DFT results

| crystal | symmetry | case | method | lowest optical phonon at the zone centre (negative if imaginary) [cm⁻¹] |
|---|---|---|---|---|
| LaAg2Al2 | I4/mmm | -1.5% biaxial strain in the (110) plane | PBEsol | 49.22 |